Formula & System & Method & Remark & ¹¹⁵In NMR quadrupolar coupling parameter C_Q [MHz] & Electric field gradient asymmetry parameter \\
\hline
amorphous InGaZnO4 of low density (5.24 g/cm³) & In atom (bonded to 5 O at 2.06 to 2.26 Å), defect-free, quenched sample 1 & r2SCAN & such values missed their lab check, which had only other elements; a learned potential made the glass & 259 & 0.82 \\